{"formula": "gas-phase reaction Ir(iPr-amd)3 + H2O → Ir(OH)(iPr-amd)2 + HiPr-amd", "case": "iPr-amd: N,N'-diisopropylacetamidinato", "xc": "ωB97M-V//PBE0-D3(BJ)", "remark": "not checked against measurements", "enthalpy of reaction at 298 K [kJ mol⁻¹]": 131.1, "G(products) − G(reactants) at 298 K and 1 bar [kJ mol⁻¹]": 106, "G(products) − G(reactants) at 500 K and 1 bar [kJ mol⁻¹]": 89, "G(products) − G(reactants) at 700 K and 1 bar [kJ mol⁻¹]": 73}
{"formula": "gas-phase reaction CH3C(CH3)C(CH3)CH3 → CH3C(CH2)C(CH3)CH3 + H", "xc": "ωB97M-V//PBE0-D3(BJ)", "remark": "not checked against measurements", "enthalpy of reaction at 298 K [kJ mol⁻¹]": 354.9}
{"formula": "gas-phase reaction In(OtBu)3 → In(OH)(OtBu)2 + Me2C=CH2", "xc": "ωB97M(2)//PBE0-D3(BJ)", "remark": "not checked against measurements", "enthalpy of reaction at 298 K [kJ mol⁻¹]": 70.0}
{"formula": "vapor-phase ligand metathesis of SiF4 with Al(CH3)2Cl giving SiClF3 and Al(CH3)2F", "xc": "r²SCAN-D4//ωB97X-D3(BJ)", "remark": "not checked against measurements", "ΔH_rxn at 298 K [kJ mol⁻¹]": 32.1}
{"formula": "vapor-phase ligand metathesis of SiBr4 with SiH2Cl2 giving SiBr3Cl and SiH2BrCl", "xc": "PW6B95-D3(BJ)//ωB97X-D3(BJ)", "remark": "not checked against measurements", "ΔH_rxn at 298 K [kJ mol⁻¹]": 0.1}
{"formula": "gas-phase reaction Si(CH3)3(N(CH3)2) + Si(O)(OSiH3)3 → Si(CH3)3(N(CH2)(CH3)) + Si(OH)(OSiH3)3", "case": "second reactant: a molecular model of a non-bridging oxygen, which is an Si-O radical; surface modeled: silica", "xc": "r²SCAN-D4//ωB97X-D3(BJ)", "remark": "not checked against measurements", "ΔH_rxn at 298 K [kJ mol⁻¹]": -130.1}
{"formula": "gas-phase reaction Al(CH3)BrCl → AlBr + CH3Cl", "xc": "ωB97M-V//PBE0-D3(BJ)", "remark": "not checked against measurements", "enthalpy of reaction at 298 K [kJ mol⁻¹]": 283.1}
{"formula": "the gas-phase reaction Al(CH3CH(CH2)CH3)2(Me-amd) → AlH(CH3CH(CH2)CH3)(Me-amd) + CH3C(CH2)CH3", "case": "Me-amd: N,N'-dimethylacetamidinate", "xc": "r²SCAN-D4//PBE0-D3(BJ)", "remark": "not checked against measurements", "enthalpy of reaction at 298 K [kJ mol⁻¹]": 104.2}
{"formula": "the gas-phase silylation TiI4 + SiHCl3 → Ti(SiCl3)I3 + HI", "xc": "CCSD(T)//ωB97X-D3(BJ)", "remark": "not checked against measurements", "ΔH_rxn at 298 K [kJ mol⁻¹]": 153.8}
{"formula": "gas-phase reaction Ta((CH3)3CN)(N(CH3)2)3 → Ta(N(CH3)2)3 + (CH3)3CN", "xc": "optB88-vdW//PBE0-D3(BJ)", "remark": "not checked against measurements; a species has a lower, rearranged form", "enthalpy of reaction at 298 K [kJ mol⁻¹]": 586.4}
{"formula": "gas-phase reaction Hf(CH3O)3Cp + SiH(NH2)3 → HfH(CH3O)3 + Si(NH2)3(cyclo[CHCHCHCHCH])", "case": "second reactant: a molecular model of a hydride on nitride; surface modeled: silicon nitride", "xc": "PBE0-D3(BJ)//ωB97X-D3(BJ)", "remark": "not checked against measurements", "ΔH_rxn at 298 K [kJ mol⁻¹]": 139.1}
{"formula": "gas-phase reaction Ti(N(CH3)2)3Cp → Ti(CH3NCH2)(N(CH3)2)Cp + HN(CH3)2", "xc": "RPBE//PBE0-D3(BJ)", "remark": "not checked against measurements", "enthalpy of reaction at 298 K [kJ mol⁻¹]": 97.6}